DFT results

C2Nb4Si (Cmcm); r²SCAN; interband contribution to ε2 at 3 eV: 14; interband contribution to ε2 at 5 eV: 12